Relaxed structures from a DFT study of interstitial Be at the As core of the 90° Shockley partial in GaAs (F-43m)

They can include metastable forms and reference structures, such as a clean host or a free molecule. Learned potentials proposed many of the starting structures, and made any amorphous part.

The defect in the dipole's cell (As288BeGa288, charge -2), relaxed in r2SCAN:
577
Lattice="19.6274 -19.6999 0.0151 21.968 19.6999 -0.0305 0 0 16.0337" pbc="T T T"
As 20.436 -16.831 0.023
Ga 22.722 -16 0.02
As 15.676 -13.548 0.021
As 22.622 -13.543 0.014
Ga 17.993 -12.721 0.02
Ga 24.902 -12.681 0.005
As 10.976 -10.286 0.022
As 17.961 -10.259 0.014
As 24.869 -10.241 0.002
Ga 20.278 -9.442 0.011
As 20.305 -6.984 0.012
Ga 22.618 -6.16 0.009
Ga 29.48 -6.22 0.006
Ga 8.597 -6.126 0.02
Ga 15.692 -6.149 0.005
As 29.524 -3.787 0.002
As 8.507 -3.667 0.022
As 15.817 -3.69 0
As 22.719 -3.703 0.012
As 36.217 -3.736 0.028
Ga 3.82 -2.87 0.02
Ga 18.174 -2.873 0.005
Ga 25.03 -2.871 0.012
As 18.507 -0.427 0.003
As 25.257 -0.414 0.026
As 38.23 -0.432 0.024
Ga 1.136 0.411 0.035
Ga 20.824 0.421 -0.008
Ga 27.563 0.425 0.038
As 28.138 2.827 -0.013
As 35.446 2.796 0.019
As 21.13 2.869 0
As 14.356 3.006 -0.007
Ga 30.61 3.52 0.006
Ga 23.465 3.7 0.002
Ga 37.741 3.689 0.005
Ga 16.638 3.757 0.001
As 30.598 6.035 0
As 16.709 6.192 0.002
As 23.58 6.157 -0.002
Ga 32.933 6.911 0
Ga 19.002 7 -0.004
Ga 25.913 6.967 0
As 19.023 9.446 -0.003
As 25.949 9.429 -0.002
Ga 14.431 10.231 0.015
Ga 28.278 10.244 0.005
Ga 21.322 10.268 -0.007
As 14.405 12.666 0.044
As 21.285 12.72 -0.009
As 28.251 12.712 -0.005
Ga 16.678 13.524 0.002
Ga 23.588 13.541 -0.01
As 23.486 15.995 -0.015
Ga 18.851 16.814 0.002
Ga 31.819 -2.989 0.063
As 32.076 -0.566 0.086
As 3.474 -0.418 0.087
Ga 35.886 0.332 0.124
Ga 7.916 0.398 0.062
Ga 13.877 0.625 0.274
Ga 11.637 0.616 1.309
Ga 12.173 -6.06 1.947
As 12.235 -3.575 1.857
As 10.967 2.939 1.9
Ga 8.706 7.023 1.947
As 16.989 -16.827 2.029
Ga 19.284 -15.993 2.028
As 19.172 -13.537 2.02
As 26.049 -13.501 1.992
Ga 14.466 -12.761 2.025
Ga 21.474 -12.718 2.016
As 14.461 -10.274 2.015
As 21.435 -10.262 2.012
As 28.31 -10.246 1.987
Ga 30.621 -9.483 1.995
Ga 9.817 -9.41 2.027
Ga 16.793 -9.441 2.021
Ga 23.735 -9.433 2.01
As 30.612 -7.059 1.995
As 16.827 -6.972 2.025
As 23.757 -6.983 2.008
As 9.827 -6.913 2.018
Ga 19.161 -6.158 2.02
Ga 26.062 -6.174 2
As 5.035 -3.675 2.032
As 19.278 -3.698 2.028
As 26.145 -3.721 2
Ga 21.61 -2.864 2.02
Ga 28.45 -2.928 1.998
Ga 14.674 -2.812 1.984
Ga 35.124 -2.825 2.036
As 28.711 -0.475 1.96
As 34.614 -0.455 2.039
As 21.866 -0.41 2.034
Ga 17.482 0.411 2.036
Ga 24.185 0.437 2.026
Ga 39.338 0.418 2.006
As 4.244 2.871 2.008
As 17.708 2.869 2.005
As 24.61 2.873 2.008
Ga 34.19 3.534 2.021
Ga 20.011 3.7 2.008
Ga 26.998 3.671 2.008
Ga 6.495 3.757 1.966
Ga 13.209 3.83 1.97
As 34.103 6.047 2.004
As 27.08 6.138 2.005
As 13.269 6.249 1.998
As 20.125 6.156 2.001
Ga 29.446 6.902 2.016
Ga 15.573 6.998 2.005
Ga 22.435 6.987 2.002
As 15.582 9.432 2.011
As 22.473 9.444 1.999
As 29.467 9.401 2.004
Ga 17.871 10.258 2.001
Ga 24.789 10.268 2
As 17.835 12.701 1.999
As 24.766 12.728 1.997
Ga 20.123 13.53 1.998
Ga 27.085 13.562 2.001
As 20.024 15.976 1.993
Ga 22.3 16.813 1.991
As 22.017 19.27 2.003
Ga 32.883 -6.203 2.059
As 32.871 -3.767 2.115
Ga 7.351 -2.795 2.069
As 15.195 -0.401 2.063
Ga 4.667 0.422 2.076
As 31.731 2.729 2.071
As 7.048 -0.339 2.21
Ga 31.054 0.334 2.151
As 11.746 -0.362 3.634
Ga 11.186 -2.754 3.916
Ga 27.643 0.38 3.944
Ga 35.915 0.367 3.873
Ga 9.857 3.81 3.93
As 9.848 6.242 3.944
As 20.447 -16.826 4.032
Ga 22.735 -15.996 4.031
As 15.689 -13.542 4.024
As 22.622 -13.543 4.021
Ga 18.004 -12.717 4.023
Ga 24.911 -12.717 4.012
As 10.979 -10.277 4.028
As 17.972 -10.258 4.02
As 24.867 -10.271 4.01
Ga 27.162 -9.467 3.997
Ga 13.3 -9.399 4.01
Ga 20.289 -9.439 4.017
As 20.321 -6.982 4.016
As 27.158 -7.035 4.003
As 13.317 -6.907 3.988
Ga 29.468 -6.313 3.998
Ga 22.634 -6.151 4.012
Ga 15.67 -6.114 4.028
Ga 8.675 -6.012 4.029
As 29.468 -3.904 3.982
As 22.748 -3.697 4.012
As 36.251 -3.749 4.008
As 15.761 -3.647 4.039
As 8.701 -3.502 4.036
Ga 3.798 -2.882 4.027
Ga 18.139 -2.852 4.03
Ga 25.064 -2.871 4.004
As 3.473 -0.424 4.032
As 25.322 -0.42 4.001
As 38.252 -0.426 4.005
Ga 1.159 0.419 4.02
Ga 14.04 0.399 4.049
As 28.146 2.812 4.02
As 35.462 2.822 4.016
As 14.278 2.875 3.958
As 21.136 2.875 4.015
As 7.576 3.002 3.997
Ga 16.574 3.687 4.002
Ga 23.472 3.711 4.009
Ga 37.762 3.698 3.996
As 16.679 6.142 4.004
As 30.603 6.06 4.047
As 23.589 6.171 4.006
Ga 32.944 6.925 4.006
Ga 12.138 7.033 4.001
Ga 18.978 6.969 4.003
Ga 25.924 6.989 4.003
As 19.011 9.421 4
As 12.132 9.459 4.003
As 25.97 9.457 4.001
Ga 14.436 10.235 4.011
Ga 21.311 10.253 4.003
Ga 28.307 10.286 3.999
As 14.417 12.666 4.021
As 21.279 12.705 4.001
As 28.311 12.773 3.997
Ga 16.694 13.513 4.005
Ga 23.58 13.53 4
As 23.473 15.983 3.997
Ga 18.878 16.817 3.999
Ga 31.693 -3.019 4.136
As 18.47 -0.405 4.098
Ga 20.803 0.427 4.063
Ga 30.59 3.557 4.076
Ga 8.079 0.613 4.297
As 31.211 -0.617 4.578
Ga 10.313 0.606 5.335
As 28.929 -0.603 5.767
As 34.901 -0.457 5.908
As 10.941 2.931 5.911
As 16.982 -16.826 6.038
Ga 19.283 -15.996 6.038
As 19.17 -13.538 6.031
As 26.047 -13.498 6.03
Ga 14.511 -12.711 6.024
Ga 21.474 -12.719 6.028
As 21.435 -10.262 6.023
As 14.484 -10.24 6.012
As 28.312 -10.248 6.001
Ga 30.614 -9.463 6.024
Ga 9.818 -9.405 6.03
Ga 16.814 -9.427 6.022
Ga 23.736 -9.434 6.013
As 16.849 -6.966 6.016
As 23.76 -6.984 6.016
As 30.61 -7.035 6.025
As 9.826 -6.911 6.032
Ga 32.911 -6.263 6.048
Ga 19.182 -6.152 6.02
Ga 26.067 -6.185 6.01
Ga 12.169 -6.059 6.012
As 5.011 -3.707 6.022
As 19.306 -3.697 6.016
As 26.145 -3.738 6.009
As 12.219 -3.57 6.01
Ga 28.453 -2.996 5.97
Ga 21.642 -2.861 6.018
Ga 35.11 -2.92 5.996
Ga 7.313 -2.817 6.021
As 21.961 -0.414 6.031
Ga 24.287 0.433 6.018
Ga 39.347 0.423 5.999
As 4.239 2.877 6.025
As 17.682 2.868 6.015
As 24.614 2.881 6.012
Ga 13.229 3.726 5.973
Ga 19.999 3.697 6.011
Ga 26.98 3.689 5.994
Ga 34.264 3.67 6.02
Ga 6.5 3.76 6.027
As 34.161 6.139 6.011
As 13.255 6.176 5.99
As 20.116 6.155 6.01
As 27.077 6.154 6.008
Ga 8.711 7.014 5.965
Ga 15.553 6.972 6.004
Ga 22.43 6.982 6.007
Ga 29.428 6.956 6.019
As 15.575 9.412 6.008
As 22.469 9.437 6.007
As 29.459 9.436 6.011
Ga 17.87 10.235 6.004
Ga 24.786 10.256 6.006
As 17.844 12.677 5.997
As 24.757 12.713 6.003
Ga 20.126 13.528 6.006
Ga 27.074 13.537 5.998
As 20.034 15.979 6.001
Ga 22.312 16.821 6.007
As 22.052 19.285 6.015
As 32.885 -3.836 6.082
Ga 14.624 -2.781 6.064
As 6.766 -0.404 6.102
Ga 4.49 0.414 6.069
Ga 17.283 0.425 6.086
As 31.931 2.797 6.091
As 14.898 -0.329 6.207
Ga 32.632 0.404 6.29
As 10.204 -0.388 7.642
Ga 10.812 -2.777 7.919
Ga 27.905 0.413 7.907
Ga 35.944 0.365 7.923
Ga 9.871 3.779 7.931
As 20.445 -16.826 8.046
Ga 22.73 -15.994 8.041
As 15.684 -13.537 8.035
As 22.629 -13.535 8.033
Ga 18.002 -12.714 8.036
Ga 24.909 -12.671 8.022
As 10.982 -10.262 8.039
As 17.97 -10.251 8.031
As 24.881 -10.228 8.02
Ga 13.313 -9.423 8.019
Ga 20.289 -9.432 8.028
Ga 27.185 -9.423 8.005
As 20.324 -6.973 8.028
As 27.206 -6.977 8.015
As 13.35 -6.948 7.995
Ga 29.514 -6.185 8.027
Ga 8.597 -6.124 8.039
Ga 15.696 -6.142 8.022
Ga 22.642 -6.146 8.023
As 36.248 -3.787 7.989
As 8.506 -3.665 8.042
As 15.819 -3.685 8.016
As 22.766 -3.687 8.022
As 29.572 -3.733 8.017
Ga 3.827 -2.872 8.044
Ga 18.175 -2.867 8.021
Ga 25.092 -2.855 8.011
As 18.506 -0.421 8.019
As 25.494 -0.414 7.953
As 38.258 -0.437 8
Ga 20.824 0.426 8.005
As 35.459 2.813 8.02
As 7.631 2.881 8.007
As 21.131 2.875 8.016
As 28.191 2.856 7.972
As 14.353 3.007 8.01
Ga 30.607 3.616 8.037
Ga 23.468 3.709 8.011
Ga 37.765 3.7 8.017
Ga 16.633 3.762 8.017
As 30.606 6.101 8.016
As 9.841 6.214 7.965
As 16.706 6.197 8.014
As 23.579 6.164 8.014
Ga 32.948 6.945 8.013
Ga 12.136 6.998 7.993
Ga 18.999 7.003 8.015
Ga 25.914 6.971 8.014
As 12.131 9.43 8.003
As 19.022 9.447 8.016
As 25.949 9.432 8.015
Ga 14.437 10.205 8.015
Ga 28.278 10.247 8.021
Ga 21.322 10.266 8.013
As 14.419 12.633 8.031
As 21.289 12.717 8.012
As 28.251 12.714 8.013
Ga 16.698 13.476 7.998
Ga 23.591 13.539 8.011
As 23.493 15.992 8.01
Ga 18.87 16.799 8.001
Ga 31.896 -3.014 8.145
As 3.492 -0.418 8.118
Ga 1.163 0.417 8.074
Ga 7.916 0.398 8.083
Ga 13.871 0.627 8.295
As 32.454 -0.625 8.561
Ga 11.634 0.616 9.33
As 34.71 -0.607 9.785
As 12.235 -3.573 9.875
Ga 24.286 0.428 9.948
As 10.965 2.939 9.918
As 16.99 -16.824 10.045
Ga 19.29 -15.989 10.048
As 19.173 -13.535 10.039
As 26.048 -13.5 10.011
Ga 14.47 -12.757 10.039
Ga 21.477 -12.713 10.034
As 14.464 -10.27 10.031
As 21.441 -10.257 10.03
As 28.305 -10.246 10.007
Ga 30.61 -9.48 10.021
Ga 9.819 -9.404 10.049
Ga 16.796 -9.439 10.036
Ga 23.743 -9.424 10.028
As 30.6 -7.052 10.03
As 16.833 -6.968 10.04
As 23.773 -6.972 10.026
As 9.829 -6.909 10.037
Ga 19.168 -6.154 10.031
Ga 26.081 -6.157 10.02
Ga 12.175 -6.057 9.966
As 19.292 -3.693 10.035
As 26.181 -3.702 10.018
Ga 35.124 -3.02 10.002
Ga 21.628 -2.857 10.017
Ga 28.496 -2.912 10.029
Ga 14.674 -2.81 10.001
As 28.808 -0.459 9.982
As 21.933 -0.407 10.001
Ga 17.48 0.416 10.049
Ga 39.308 0.423 10.013
As 4.246 2.871 10.03
As 17.707 2.874 10.021
As 24.63 2.873 10.002
Ga 34.164 3.549 10.015
Ga 20.011 3.705 10.022
Ga 27.015 3.664 10.007
Ga 6.495 3.759 9.986
Ga 13.207 3.828 9.988
As 27.088 6.134 10.011
As 34.105 6.058 10.012
As 13.269 6.247 10.016
As 20.123 6.161 10.02
Ga 29.446 6.922 10.041
Ga 8.704 7.023 9.966
Ga 15.574 6.993 10.021
Ga 22.434 6.988 10.02
As 15.583 9.425 10.025
As 22.472 9.444 10.02
As 29.466 9.415 10.025
Ga 17.87 10.254 10.022
Ga 24.79 10.266 10.02
As 17.833 12.699 10.022
As 24.766 12.726 10.019
Ga 20.121 13.526 10.015
Ga 27.085 13.56 10.022
As 20.019 15.975 10.009
Ga 22.297 16.813 10.009
As 21.994 19.271 10.019
Ga 32.909 -6.332 10.074
As 32.896 -3.928 10.135
As 5.036 -3.678 10.055
Ga 7.352 -2.796 10.091
As 15.195 -0.399 10.079
Ga 4.672 0.423 10.105
As 31.71 2.787 10.076
As 7.052 -0.339 10.233
Ga 31.088 0.397 10.281
As 11.748 -0.363 11.654
Ga 11.187 -2.754 11.935
Ga 27.615 0.44 11.907
Ga 9.857 3.809 11.948
Ga 22.735 -15.993 12.049
As 15.672 -13.559 12.04
As 22.624 -13.54 12.039
Ga 17.992 -12.729 12.041
Ga 24.914 -12.708 12.029
As 10.981 -10.283 12.046
As 17.965 -10.267 12.036
As 24.875 -10.258 12.029
Ga 13.3 -9.403 12.028
Ga 20.283 -9.445 12.033
Ga 27.172 -9.442 12.016
As 20.317 -6.986 12.029
As 27.18 -7.002 12.026
As 13.318 -6.91 12.005
Ga 22.63 -6.152 12.024
Ga 29.486 -6.226 12.033
Ga 15.671 -6.115 12.042
Ga 8.675 -6.014 12.049
As 29.527 -3.79 12.042
As 22.744 -3.696 12.018
Ga 3.792 -2.881 12.046
Ga 18.145 -2.851 12.036
Ga 25.06 -2.867 12.009
As 3.456 -0.425 12.05
As 25.306 -0.41 11.978
As 38.134 -0.436 11.955
Ga 1.134 0.416 12.04
Ga 20.835 0.422 12.038
Ga 35.753 0.37 11.974
As 28.155 2.843 12.039
As 35.416 2.82 12.011
As 14.28 2.874 11.975
As 21.143 2.872 12.02
As 7.576 3.001 12.014
Ga 16.575 3.69 12.019
Ga 23.48 3.7 12.012
Ga 37.743 3.677 12.009
As 16.678 6.145 12.025
As 9.847 6.241 11.961
As 23.593 6.161 12.017
Ga 32.94 6.916 12.028
Ga 12.136 7.03 12.018
Ga 18.977 6.973 12.024
Ga 25.929 6.976 12.018
As 19.007 9.426 12.026
As 25.972 9.448 12.018
As 12.131 9.454 12.019
Ga 14.445 10.202 12.039
Ga 21.308 10.254 12.024
Ga 28.306 10.284 12.023
As 21.272 12.708 12.023
As 28.311 12.771 12.019
Ga 16.687 13.51 12.031
Ga 23.575 13.53 12.019
As 23.465 15.984 12.017
Ga 18.857 16.812 12.006
As 20.446 -16.826 12.051
As 36.23 -3.744 12.054
As 15.765 -3.647 12.051
As 8.703 -3.504 12.055
Ga 31.819 -3.002 12.122
As 18.492 -0.406 12.093
Ga 14.043 0.399 12.066
Ga 30.617 3.571 12.125
As 30.598 6.068 12.068
As 14.429 12.622 12.06
As 32.057 -0.581 12.252
Ga 8.082 0.613 12.317
Ga 10.315 0.606 13.354
As 10.943 2.931 13.928
As 19.157 -13.55 14.048
As 26.046 -13.498 14.046
Ga 14.488 -12.741 14.045
Ga 21.463 -12.731 14.044
As 14.472 -10.262 14.028
As 21.422 -10.275 14.04
As 28.31 -10.249 14.017
Ga 30.61 -9.46 14.034
Ga 9.818 -9.414 14.049
Ga 16.802 -9.441 14.038
Ga 23.721 -9.449 14.029
As 16.84 -6.977 14.031
As 23.73 -7.004 14.033
As 30.606 -7.034 14.04
As 9.827 -6.918 14.05
Ga 19.172 -6.16 14.033
Ga 26.03 -6.211 14.028
Ga 12.17 -6.063 14.029
As 26.069 -3.774 14.033
As 5.009 -3.708 14.038
As 19.295 -3.704 14.027
As 12.223 -3.573 14.026
Ga 28.362 -3.035 14.036
Ga 21.63 -2.869 14.026
Ga 7.312 -2.817 14.037
As 28.315 -0.581 13.998
As 21.938 -0.421 14.031
Ga 24.25 0.437 14.013
Ga 39.24 0.405 14.007
As 4.239 2.876 14.04
As 17.687 2.866 14.029
As 24.605 2.878 14.027
Ga 13.231 3.725 13.989
Ga 20.006 3.689 14.023
Ga 26.971 3.68 14.029
Ga 6.5 3.76 14.042
As 20.119 6.149 14.025
As 27.076 6.146 14.029
As 34.136 6.089 14.03
As 13.257 6.174 14.006
Ga 8.709 7.014 13.98
Ga 15.555 6.972 14.031
Ga 22.434 6.973 14.022
As 15.575 9.412 14.047
As 22.47 9.432 14.023
As 29.459 9.426 14.034
Ga 17.864 10.249 14.03
Ga 24.787 10.251 14.021
As 17.828 12.696 14.035
As 24.756 12.71 14.019
Ga 20.113 13.538 14.025
Ga 27.072 13.537 14.016
As 20.009 15.991 14.023
Ga 22.29 16.825 14.02
As 21.983 19.284 14.012
As 16.956 -16.835 14.052
Ga 19.265 -16.009 14.051
Ga 32.911 -6.279 14.072
As 32.898 -3.864 14.105
Ga 35.097 -2.879 14.059
Ga 14.63 -2.783 14.078
As 6.763 -0.405 14.116
As 34.895 -0.43 14.074
Ga 4.486 0.412 14.081
Ga 17.302 0.421 14.092
Be 32.873 0.437 14.146
As 31.888 2.624 14.08
Ga 34.202 3.6 14.055
Ga 29.43 6.942 14.05
Ga 30.617 -0.385 14.202
As 14.912 -0.331 14.219
As 10.204 -0.389 15.657
Ga 10.814 -2.779 15.934
Ga 9.873 3.781 15.946
Ga 13.305 -9.437 16.036
Ga 27.172 -9.441 16.022
As 13.346 -6.958 16.011
As 27.177 -7.003 16.029
As 7.633 2.882 16.021
As 9.842 6.216 15.979
Ga 12.139 6.999 16.006
As 12.134 9.43 16.011
